First-principles data

PBE gives Al2CoRh (No. 123) a magnetic moment per atom of 0.06 μB/atom.

PBE gives a (10-10) thin film of CrFe2 (~10 Å thick ({211} of the parent cubic lattice)) (remark: doubtful) a magnetic moment per atom of 1.30 μB/atom.

r²SCAN gives Se4VZr (No. 7) a magnetic moment per atom of 0.17 μB/atom.

LDA gives Heusler FeRu2Sn a magnetic moment per atom of 0.98 μB/atom. Experiment gives it a saturation moment per atom of 0.825 μB (Heusler, 77 K, in a field of 7 kOe).

r2SCAN+rVV10 gives a sheet of MnBi2Se2Te2 (R3m) (2 layers) a magnetic moment per atom of 0.71 μB/atom.

PBEsol gives a (110)-oriented Co3La2 surface (No. 64) (6.4-Å-thick slab) a magnetic moment per atom of 0.34 μB/atom.

LDA gives IrO8Ru2V (No. 6) a magnetic moment per atom of 0.03 μB/atom.

MS2 predicts that Au2CoSn (P4mm) (remark: doubtful: the cell isn't fully relaxed) has a magnetic moment per atom of 0.45 μB/atom.

optB86b-vdW predicts that a (11-20) thin film of NNb (≈7 Å thick, Nb → V substitution at the outermost Nb sites) has a magnetic moment per atom of 0.29 μB/atom.

PBEsol gives Cs2F6HgMn (No. 225) a magnetic moment per atom of 0.30 μB/atom.

PBE gives NdMn6Ge6 (P6/mmm) a magnetic moment per atom of 1.12 μB/atom.

PBE predicts that Co5Fe7Ni2 (No. 65) has a magnetic moment per atom of 2.11 μB/atom.

PBE gives a (001) thin film of CoFeNi (thickness t ≈ 12 Å (ordered-cell indices), Ru substitution at the outermost Fe sites) a magnetic moment per atom of 1.43 μB/atom.

PBEsol predicts that a (100)-oriented GaMnNi2 surface (No. 139) (3.7-Å-thick slab) has a magnetic moment per atom of 1.12 μB/atom.

r2SCAN+rVV10 gives an atomically thin sheet of Ca2ClFeO3 (No. 129) (thickness 1 layer) a magnetic moment per atom of 0.67 μB/atom.

r²SCAN predicts that Ag5Eu (No. 191) has a magnetic moment per atom of 1.22 μB/atom.

LDA predicts that the (110) surface of FePtNi2 (Pmmm) (8.4 Å film) has a magnetic moment per atom of 1.11 μB/atom.

revPBE gives a (111) thin film of FeNi3 (≈8 Å thick, Ni → Co substitution at the outermost Ni sites) a magnetic moment per atom of 1.59 μB/atom.

PBE predicts that FeCuCo2Mn2Ni2 (P4mm) has a magnetic moment per atom of 1.64 μB/atom.

PBEsol predicts that CoNi (No. 166) has a magnetic moment per atom of 1.16 μB/atom. Experiment gives Co0.5Ni0.5 (alloy, fcc, Fm-3m) a saturation moment per atom of 1.173 μB (298 K).

PBEsol predicts that a (11-20)-oriented CoMn surface (No. 187) (4.9-Å-thick slab) (remark: doubtful) has a magnetic moment per atom of 0.74 μB/atom.

PBE predicts that the (010) surface of CoFe (Cmmm) (11.9 Å film) has a magnetic moment per atom of 2.19 μB/atom.

r²SCAN gives CaGe2Mn2 (No. 139) a magnetic moment per atom of 0.99 μB/atom.

r²SCAN predicts that the (10-11) surface of LiFe6Ge4 (R-3m) (8.4 Å film) (remark: not the ground state) has a magnetic moment per atom of 1.21 μB/atom.